First-principles data

With HSE06 hybrid DFT, we obtain for a defect pair of Sc substituting for Si and a C self-interstitial (Sc_Si–Cᵢ) in 4H-SiC (#186) (lowest-energy configuration for each charge state) (remark: not checked against measurements) a formation energy relative to the unstrained crystal at -1.5% hydrostatic volume strain, defect charge 0 of 427 meV, a formation energy relative to the unstrained crystal at +1.5% hydrostatic volume strain, defect charge 0 of -418 meV, a formation energy at -2% (001) biaxial strain relative to the unstrained crystal, q = 0 of 1459 meV, a formation energy at +2% (001) biaxial strain relative to the unstrained crystal, q = 0 of -1404 meV, an E_form(ε = -1%) − E_form(ε = 0), uniaxial σ ∥ [100], q = 0, lowest-energy orientation of 183 meV and an E_form(ε = +1%) − E_form(ε = 0), uniaxial σ ∥ [100], q = 0, lowest-energy orientation of -341 meV.
Calculations on interstitial Ta in zinc-blende GaAs (F-43m) (in its lowest form at each charge) with HSE06 hybrid DFT yield an E_f(strained) − E_f(unstrained) for q = +2 at EF = E_VBM, hydrostatic ΔV/V0 = -1.5% of 113 meV, an E_f(strained) − E_f(unstrained) for q = +2 at EF = E_VBM, hydrostatic ΔV/V0 = +1.5% of -106 meV, a formation energy relative to the unstrained crystal at -2% biaxial strain in the (001) plane, most stable orientation, defect charge +2, Fermi energy at the valence band edge of 344 meV, a formation energy relative to the unstrained crystal at +2% biaxial strain in the (001) plane, most stable orientation, defect charge +2, Fermi energy at the valence band edge of 120 meV, a change in defect formation energy at -1% strain under uniaxial stress along [110] for charge state +2, most favorable orientation, Fermi level at the VBM of 160 meV and a change in defect formation energy at +1% strain under uniaxial stress along [110] for charge state +2, most favorable orientation, Fermi level at the VBM of 27 meV.
Calculations on a defect pair of a substitutional Bi atom and a N interstitial defect (Bi_Si–Nᵢ) in diamond cubic Si (#227) (lowest-energy configuration for each charge state) with HSE06 hybrid DFT yield a formation energy relative to the unstrained crystal at -1.5% hydrostatic volume strain, defect charge 0 of 212 meV, a formation energy relative to the unstrained crystal at +1.5% hydrostatic volume strain, defect charge 0 of -208 meV, a ΔEf at -2% biaxial strain in the (001) plane, lowest-energy defect orientation, q = 0 of 234 meV, a ΔEf at +2% biaxial strain in the (001) plane, lowest-energy defect orientation, q = 0 of -418 meV, an E_form(ε = -1%) − E_form(ε = 0), uniaxial σ ∥ [110], q = 0, lowest-energy orientation of 24 meV and an E_form(ε = +1%) − E_form(ε = 0), uniaxial σ ∥ [110], q = 0, lowest-energy orientation of -142 meV.
Calculations on a defect pair of Si substituting for Al and Si substituting for Al (Si_Al–Si_Al) in α-Al₂O₃ (#167) (lowest-energy configuration for each charge state) with HSE06 hybrid DFT (remark: not checked against measurements) yield an E_f(strained) − E_f(unstrained) for q = -2 at EF = E_VBM, hydrostatic ΔV/V0 = -1.5% of 516 meV, an E_f(strained) − E_f(unstrained) for q = -2 at EF = E_VBM, hydrostatic ΔV/V0 = +1.5% of -517 meV, a change in defect formation energy at -2% biaxial strain in the (001) plane for charge state -2, with the Fermi level at the VBM of 1028 meV, a change in defect formation energy at +2% biaxial strain in the (001) plane for charge state -2, with the Fermi level at the VBM of -1497 meV, a change in defect formation energy at -1% strain under uniaxial stress along [100] for charge state -2, most favorable orientation, Fermi level at the VBM of 175 meV and a change in defect formation energy at +1% strain under uniaxial stress along [100] for charge state -2, most favorable orientation, Fermi level at the VBM of -267 meV.